Computed values

Crystal; Case; Theory; Remark; NQCC C_Q for ¹⁷O [MHz]
a-InGaZnO (In:Ga:Zn = 2:3:1); "O atom (bonded to 3 Ga; 2.55 Å from the defect) at interstitial H (charge -1; as a hydroxyl; nearest metals Ga at 2.4 Å, Zn at 2.6 Å, In at 2.8 Å, Ga at 3.0 Å and Ga at 3.1 Å)"; LAK on r2SCAN geometries; "such values missed their lab check; a learned potential made the glass; metals trap two of the electrons, and in HSE06 such forms are almost never as stable as charge +1; includes a lasting rearrangement of the glass; the sign means little, as η is near 1"; 5.22